| formula | system | theory | remark | E_vac − E_VBM [eV] |
|---|---|---|---|---|
| CdCl2 | sheet, 2L, θ = 180°, Cl atop Cl | r2SCAN+rVV10 | - | 8.36 |
| GaS | sheet, two layers, turned 180°, S over Ga | PBE+D3(BJ) | - | 6.00 |
| InTe | sheet | HSE06 | - | 5.88 |
| Bi2Se2Te | sheet, parallel bilayer, Se-on-Te stacking | r2SCAN+D3(BJ) | - | 5.82 |
| BiSbSe2Te | sheet, 180°-twisted bilayer, Se-on-Te stacking | HSEsol | doubtful | 5.66 |
| Sb2Se2Te | sheet | LDA | doubtful | 5.12 |
| ZrNBr | sheet, two layers, parallel, Br over N | PBE+D3(BJ) | - | 6.18 |
| MoTe2 | sheet, 180°-twisted bilayer, Te-on-Mo stacking | rev-vdW-DF2 | - | 5.03 |
| SnS2 | sheet, parallel-stacked bilayer with S directly above non-interfacial S | HSE06 | - | 7.32 |
| WS2 | sheet, two layers, turned 180°, S over W | HSE06@PBE | - | 5.48 |
| WSeTe | sheet, bilayer, 180° twist, Te above a hollow site | HSE06@PBE | doubtful | 5.45 |
| Sb2SeTe2 | sheet, parallel bilayer, Te-on-Se stacking | PBEsol+D3(BJ) | doubtful | 5.18 |
| ScBiSe2Te | sheet, untwisted bilayer, Te over deeper-lying Se | LDA | doubtful | 4.14 |
| PtSe2 | sheet | WC | - | 5.68 |
| MoSe2 | sheet, 180°-twisted bilayer, Se-on-Mo stacking | HSE06@PBE | - | 5.30 |
| BiSbSe3 | sheet, 2L, θ = 180°, Se aligned over a deeper Se atom | LDA | doubtful | 5.70 |